First-principles data

the reaction Ru(CO)2* → Ru(CO)* + CO* on Al/Ru-terminated RuAl(110) by rev-vdW-DF2 -> length of the breaking Ru-C bond in the transition state 3.16 Å, magnitude of the imaginary vibrational wavenumber at the saddle point, slab kept rigid 69 cm⁻¹, net atomic Bader charges summed over the adsorbate in the transition state -1.57 e, ZPE correction to the forward barrier 0.00 eV
the reaction Ru(C2H5)Cp(CO)2* + H* → Ru(C2H5)(CO)2* + CpH* on Ru(10-11) by rev-vdW-DF2 (remark: the saddle is only one stage's, and another may be higher; DFT didn't follow the whole path) -> length of the breaking Ru-C bond in the transition state 2.19 Å, C-H separation at the saddle point for the nascent bond 1.59 Å, magnitude of the imaginary vibrational wavenumber at the saddle point, slab kept rigid 957 cm⁻¹, net atomic Bader charges summed over the adsorbate in the transition state -1.36 e, ZPE correction to the forward barrier -0.08 eV
reaction Ru(CO)4* → Ru(CO)3* + CO* on Ru/Si-terminated CsCl-type RuSi(110) precovered with 4.1 I per nm², 0.97 nm² cell by rev-vdW-DF2 (remark: the saddle has no imaginary mode on a rigid slab; the saddle is mainly another motion than the bond's breaking) -> length of the breaking Ru-C bond in the transition state 3.02 Å, net atomic Bader charges summed over the adsorbate in the transition state -0.38 e, ZPE correction to the forward barrier 0.02 eV